Computed values

crystal, symmetry, method, remark, result
Ti5WSi4, P4/m, r2SCAN, -, bulk modulus 171 GPa
Na2Mn3O7, "P-1, #2", r2SCAN+U, -, shear modulus 34 GPa; Young's modulus 90 GPa
CuMnF6, "Imma, #74", a study of an altermagnet's splitting in HSE06 (with r2SCAN's k-mesh correction), from a coarse k-mesh, mean altermagnetic splitting in HSE06 0.057 eV
Ba2OSe, R-3m, r2SCAN, -, share of O p in the valence edge 10 %